First-principles data

With transition-state theory on optB88-vdW//r2SCAN+rVV10 (no better than guessing on published processes), we obtain for the initial uptake of GeH4 with no inhibitor on bare Si(100), with buckled dimers (p(2×2)) versus amorphous Si2N2O with 1.7 NH2, 3.4 OH and 3.4 NH per nm² (precursor at 10 Pa) (remark: r2SCAN+rVV10 missed its lab check on sticking probabilities; first steps on ideal surfaces, not a film's selectivity; one patch of a glass that a learned potential made; the slab has a lower form; this approach missed its lab check on selectivity; uptake on bare Si may be too low) a log10 uptake rate ratio (bare Si to Si2N2O) at 400 °C of 9.4, a log10 uptake rate ratio (bare Si to Si2N2O) at 500 °C of 8.3 and a log10 uptake rate ratio (bare Si to Si2N2O) at 600 °C of 6.8.